Simulation summary

We ran r²SCAN on Tl2MgSiS4 (space group I-42m, #121) and found that its in-plane (ab) hole effective mass is 0.62 m_e and its c-axis hole effective mass is 1.9 m_e.